Calculated properties

Formula	System	Method	Spin polarisation in the vicinity of the Fermi level [%]	Largest atomic spin magnetic moment [μ_B]
trilayer nickelate La438	(001)-plane biaxial strain: +2%, cell clamped out of plane	revPBE	-55.70	0.649